* iridium monosilicide in Pnma, I_{i} center, lowest-energy site, I kicks out Si and occupies its site, I coordinated by 6 Ir and 3 Si, host Si displaced off-lattice: r2SCAN vibrational energy ħω of I in the fixed host (lowest of three modes) 20 meV, vibrational energy ħω of I in the fixed host (middle of three modes) 23 meV, vibrational energy ħω of I in the fixed host (highest of three modes) 24 meV